Calculated properties

At the r²SCAN+rVV10 level, a (001)-oriented ferroelectric PbZr0.5Ti0.5O3 film (P4mm) sandwiched between short-circuited iridium-terminated IrAl(001) electrodes (17 cation planes thick, ending in (Zr,Ti)O2, ordered alloy, CsCl-type IrAl strained to fit the film, abrupt single-domain model) (remark: not checked against measurements) shows a lowest eigenvalue of the in-plane strain tensor of the electrode matched to the film (tension positive) of -5.7 % and an electrode ε1 (higher principal value, matched to film, tensile +) of -5.7 %.
According to optB88-vdW//rev-vdW-DF2, NO adsorbed on the (0001) surface of ruthenium precovered with 0.6 p-cymene per nm² (1.59 nm² cell, cymene: p-cymene) (remark: the same calculation in rev-vdW-DF2 missed its lab check on clean surfaces; the clean surface's cell may differ in width) has a ΔE_ads relative to the clean surface (positive = weaker adsorption) of -0.13 eV.
At the r²SCAN+rVV10 level, a normal Al-O bond in the near-interface region of Al2SiO5 on GaN(0001) (1.1 Å into the amorphous Al2SiO5 from interface 2, the N face, (000-1), of GaN against Al2SiO5, total charge 0, reaction: Al-O + H2 → Al-H + H-O) (remark: one path at one site in one model; the bonds that change differ from those named; not checked against measurements) shows an Ea (forward) of 1.28 eV.
According to RPBE, tin interfacial diffusion at the coincidence-lattice interface of Mo(110) against Ti-terminated TiN(111) (lattices matched 14:13 by surface cells, in-plane rotation 0.8°, TiN lattice strained to fit by 0.2% and -2.7%) (remark: the same calculation in r2SCAN missed its lab check; an idealized interface) has a Q ∥ [-111] (incl. any defect formation) of 3.60 eV, a Q ∥ [1-12] (incl. any defect formation) of 3.60 eV, an activation energy difference relative to bulk diffusion, along the easiest direction of -0.12 eV and a lowest grain-boundary diffusion activation energy relative to bulk, including the segregation energy of -0.82 eV.
According to r²SCAN with half a core hole, an O atom (neighbours Zn at 1.88 Å (which has 4 O), In at 2.02 Å (5 O), In at 2.08 Å (6 O); 3.49 Å from the defect) at an O vacancy (charge +2; the missing O was bonded to 4 In; nearest metals In at 2.3 Å, In at 2.7 Å, In at 2.7 Å, In at 2.9 Å and In at 3.5 Å) in indium zinc oxide (amorphous, 5 In per 1 Zn) (spectral broadening 1 eV, measured ZnO peak used as the energy calibration standard) (remark: such values missed their lab check; a learned potential made the glass; includes a lasting rearrangement of the glass) has a rising-edge energy at 0.25 Mb in the O K-edge absorption spectrum of 531.18 eV, a center of gravity of the O K-edge absorption from 528 to 548 eV of 538.85 eV, an O K-edge XAS peak position (1st of 5 peaks) of 533.5 eV, an O K-edge absorption peak energy (2nd of 5 peaks) of 535.9 eV, an E_peak (O K-edge absorption, peak 3 of 5) of 537.6 eV and an energy of the 4th of 5 peaks in the oxygen K-edge X-ray absorption spectrum of 542.4 eV.
At the LAK on r²SCAN geometries level, a Ga atom (neighbours O at 1.80, 1.87 and 1.88 Å; H at 1.61 Å; nearest metal Zn at 2.88 Å; 1.61 Å from the defect) at interstitial H (charge -1; as H on metal; nearest metals Ga at 1.6 Å, In at 2.1 Å, In at 2.9 Å, Zn at 3.4 Å and Ga at 3.7 Å) in amorphous In-Ga-Zn-O (In:Ga:Zn = 2:1:3) (remark: such values missed their lab check; a learned potential made the glass; usually not the lowest form at this charge; includes a lasting rearrangement of the glass) shows a C_Q(⁷¹Ga) of -9.7 MHz and an EFG tensor asymmetry of 0.66.
At the DD-r²SCAN level, interstitial sodium paired with sulfur incorporated on the oxygen sublattice in α-quartz SiO2 (lowest-energy structure taken separately for each charge) (remark: the supercell may bias an open shell's anisotropy; not checked against measurements) shows a dE_f/dε for biaxial strain in the (001) plane, tension positive, q = 0 of -184 meV/%, a minimum ∂E_form/∂ε over orientations, uniaxial tension along [100] with lateral relaxation, charge state 0 of -125 meV/% and a maximum ∂E_form/∂ε over orientations, uniaxial tension along [100] with lateral relaxation, charge state 0 of -49 meV/%.
At the rev-vdW-DF2 level, the reaction IrCl3* → IrCl2* + Cl* on Si-terminated IrSi(011) (axes b < a < c) precovered with 3.8 N(CH3)2 per nm² (1.57 nm² surface supercell) (remark: this method missed its lab check on clean surfaces' barriers; the layer rearranges into a higher form than its reference, and a lower one may exist; an adsorbed state may be short-lived; it may split as it lands; the saddle has no imaginary mode on a rigid slab; an earlier saddle may be higher) shows an activation energy (Ea) relative to the adsorbed reactant state of 0.09 eV.
According to r²SCAN+rVV10, a Pca2_1 ZrO2 (101) slab in vacuum (8 cation layers) (polar axis [001], HF-covered surfaces (1 HF/37 Å² each)) (remark: not checked against measurements; it may have no barrier to the lower form; sensitive to the arrangement of H; only metastable; the k-mesh can miss a band edge) has a depth of the bulk conduction band minimum below the vacuum level of the positive polar face of 2.35 eV and an electron affinity from the bulk CBM at the negative polar surface of 4.31 eV.
According to rev-vdW-DF2, the reaction Zr(CH3O)(MeCp)2(CH3)* → Zr(CH3O)(MeCp)2* + CH3* on Al-terminated D023-ZrAl3(110) has a d(Zr–C) at the transition state for the bond being cleaved of 3.28 Å, an abs(ν_imag) at the TS, rigid slab of 64 1/cm, a Q_ads^TS (Bader, net) of -0.72 e and a ZPE(TS) − ZPE(reactant state) of -0.04 eV.
According to TASK, an interstitial H defect in the near-interface region of an Al2O3/4H-SiC(0001) stack (2.5 Å into the 4H-SiC from interface 2, the C face, (000-1), of 4H-SiC against Al2O3, bonded to 1 C + 1 Si at charge +1, bonded to 1 C at charge -1) (remark: one site in one model; the same calculation in HSE06 missed its lab check) has a U_eff = E(q+1) + E(q−1) − 2E(q) at q = 0 of -0.08 eV.
At the optB88-vdW//rev-vdW-DF2 level, SiH2Cl2 adsorbed on the Si-terminated NbSi2(10-12) surface precovered with 13.7 Si atoms/nm² (1.53 nm² surface supercell) (remark: the same calculation in rev-vdW-DF2 missed its lab check on clean surfaces; an adsorbed state may be short-lived; the layer has a lower arrangement that the search missed; it binds differently on the clean surface) shows a ΔE_ads relative to the clean surface (positive = weaker adsorption) of 0.25 eV.
According to HSE06 on r²SCAN+rVV10 geometries, ZrO2 (polar orthorhombic, No. 29) doped with La and Ta on 6.25% and 6.25% of the cation sites respectively ((001) epitaxial film, 0% biaxial strain, alloy modeled by one Zr28La2Ta2O64 SQS, polarization reversal of 32 formula units along the lowest path found without constraints) (remark: not checked against measurements) has a ferroelectric switching barrier of 17.4 meV per formula unit.
At the PBE0-D3(BJ) on r²SCAN+rVV10 geometries level, the reaction Si-O + CH3OH → Si-OCH3 + H-O of one molecule with one Si-O bond in BPSG with an atomic ratio B:P:Si = 3:2:14 (modeled as Si28B6P4O75) (search over bonds of this kind, lowest result) (remark: the same calculation in r2SCAN+rVV10 missed its lab check on reaction energies; the glass is a bond-switching model) shows a product-state energy with the free molecule plus empty glass as the zero of energy (negative = more stable) of -0.64 eV.
According to r²SCAN, a Ga atom (bonded to 4 O; 2.61 Å from the defect) at interstitial H (charge -1; as a hydroxyl; nearest metals In at 2.5 Å, Ga at 2.6 Å, Ga at 2.6 Å, In at 3.0 Å and Ga at 3.2 Å) in indium gallium oxide (amorphous, 1 In per 5 Ga) (remark: such values missed their lab check; a learned potential made the glass; metals trap two of the electrons, and in HSE06 such forms are almost never as stable as charge +1) has a C_Q(⁷¹Ga) of 24.8 MHz and an EFG tensor asymmetry of 0.19.
At the DD-PBE0 on HSE06 geometries level, Nb on Hf's site next to S on O's site in monoclinic HfO2 [P21/c] (charge 0, spin 1/2, on the O site with 3 Hf at a mean 2.08 Å, about C1 symmetry, nucleus: S with 1 Nb at 2.31 Å and 2 Hf at 2.38 to 2.53 Å, part of the defect, 2.31 Å from the atom with the most spin) (remark: the isotropic part lacks core polarization) shows a ³³S Fermi contact hyperfine coupling of -5.81 MHz and a ³³S anisotropic hf interaction constant b (A_parallel = a_iso + 2b) of 1.78 MHz.